* LiCoP2O7 (P21): r2SCAN+U shifted to the HSE06 gap static index of refraction (electronic only) 1.79, ion-clamped dielectric constant 3.19, refractive index at 589 nm 1.88, optical anisotropy Δn in the long-wavelength limit 0.124, Δn(589 nm) 0.185, Abbe number 7.3
* Sn4SbTe2Se (P2/m): r2SCAN+rVV10 plasma energy 4.43 eV, rms electron group velocity at E_F 7.52 ×10⁵ m/s, ρ_0λ product 20.5 ×10⁻¹⁶ Ω m², lowest plasma frequency ω_p 4.34 eV, maximum plasma frequency 4.50 eV, ρ_0λ along the best axis 19.7 ×10⁻¹⁶ Ω m²
* La2PdCu3Sb4 (P-4m2): r²SCAN intensity reflection coefficient at 450 nm 52 %, intensity reflection coefficient at 550 nm 54 %, intensity reflection coefficient at 633 nm 54 %, intensity reflection coefficient at 650 nm 55 %
* Ca2BiPdO6 (P21/c): HSE06 computed band gap E_g 0.00 eV
* Cs2PbCeSe4 (P2/m): r2SCAN+rVV10 shifted to the HSE06 gap refractive index along the a axis at 589 nm 2.57, RI (λ = 589 nm, ⊥ ab plane) 2.59, refractive index along the b axis at 589 nm 2.84
* (NH4)2NbOF5 (C2/c): HSE06 computed minimum direct band gap 6.36 eV, computed E_gap with SO coupling 6.36 eV
* Sc6Pt2C (P21/c): r²SCAN plasma energy 1.70 eV, rms electron group velocity at E_F 1.58 ×10⁵ m/s, ρ_0λ product 29.1 ×10⁻¹⁶ Ω m², lowest plasma frequency ω_p 1.38 eV, maximum plasma frequency 1.89 eV, ρ_0λ along the best axis 23.6 ×10⁻¹⁶ Ω m²
* Rh2GeSb (Pmc21): r²SCAN bulk modulus B 154 GPa